compound  space group  method  K0 [GPa]
Sn4Bi3  R-3m  r2SCAN+rVV10  48
WCrB2  I41md  r²SCAN  285
Ti3Ta2B6  Cmmm  r²SCAN  260
cesium silicide (CsSi)  P-43n, #218  r²SCAN  13
SrPdZn  Pnma  r²SCAN  59
scandium nickel silicide (Sc3Ni4Si4)  Immm, #71  r²SCAN  151
La-Co-Rh-Ga compound LaCoRhGa2  P21/m, #11  r²SCAN  96
CaAg3O(PO4)3  P21/m, #11  r²SCAN  74
rubidium niobium fluoride (Rb2NbF6)  P-3m1, #164  r²SCAN  30
nickel palladium fluoride (Ni2PdF6)  P-31m, #162  r2SCAN+U  105
Mg-Fe compound MgFe2  P63/mmc, #194  r²SCAN  96
lanthanum nickel gallium phosphide (La2Ni4GaP3)  P-4m2, #115  r²SCAN  135
V-Mo-Rh compound V4Mo3Rh  Pmmm, #47  r²SCAN  241
strontium aluminum germanide (Sr3Al2Ge4)  C2/m, #12  r²SCAN  52
Mg3V2Al18  Fd-3m  r²SCAN  94
LaScAl4  R-3m  r²SCAN  78